{"compound": "GaLiBr4", "space_group": "P21/c, monoclinic", "method": "r2SCAN+rVV10", "vibrational Helmholtz energy A_vib at 50 K [meV/atom]": 24, "vibrational Helmholtz energy A_vib at 100 K [meV/atom]": 17, "vibrational Helmholtz energy A_vib at 200 K [meV/atom]": -10, "vibrational Helmholtz energy A_vib at 298 K [meV/atom]": -49, "vibrational Helmholtz energy A_vib at 600 K [meV/atom]": -210, "vibrational Helmholtz energy A_vib at 1000 K [meV/atom]": -482}
{"compound": "Fe2SeS3", "space_group": "Pm, monoclinic", "system": "at 600 kelvin", "method": "r2SCAN meta-GGA", "cubic anharmonic force as a percentage of the harmonic force at classical thermal displacements": 14, "4ph percentage of the scattering rate of heat-carrying modes": 9, "100 × κ_C/(κ_P + κ_C)": 1}
{"compound": "Al2Be3Si6O18", "space_group": "P6/mcc, hexagonal", "system": "at 300 kelvin", "method": "r2SCAN meta-GGA", "phonon frequency at which cumulative κ_lat reaches 50% of the total [cm⁻¹]": 87, "phonon frequency at which cumulative κ_lat reaches 90% of the total [cm⁻¹]": 235}
{"compound": "PdPS", "space_group": "Pbcn, orthorhombic", "method": "r2SCAN+rVV10", "average volume per atom [Å3/atom]": 18.1}